Simulation summary

DFT-LDA gives ordered Sc0.75Al0.25N (Pmmm) (+1.5% isotropic strain within the (100) plane) (remark: without LO-TO splitting) a top optical phonon of 689 cm⁻¹.
DFT-LDA predicts that PdCuNiSn (Pmn2_1) (remark: without LO-TO splitting) has a top optical phonon of 244 cm⁻¹.
rev-vdW-DF2 predicts that NbW2PdSi5 (Cm) has a volume of 14.5 Å³ per atom.
r²SCAN gives LaYSc2O6 (P4/mmm) a volume of 13.0 Å³ per atom.